First-principles data

[PBEsol] (100) ZrFe₂Si₂ surface (space group I4/mmm), 5.7 Å thick layer: work function = 4.70 eV
[r²SCAN] Ga₂SbAs (space group Cm): density = 5.424 g/cm³, mean distance to the nearest neighbour = 2.514 Å, lattice constant a = 15.48 Å, lattice constant b = 4.162 Å, lattice constant c = 7.205 Å, β of the conventional cell = 117.6 °
[LDA] YFe4As2 (space group P42/mnm), Ge substituting for As, 1 in 8 (remark: doubtful: it includes the strain energy of another functional's geometry): substitution energy = 0.68 eV
[HSE06] (101) AuPtCa₄ surface (space group P4/mmm), 4.0 Å thick layer (remark: doubtful: it includes the strain energy of another functional's geometry): surface energy = 0.49 J/m²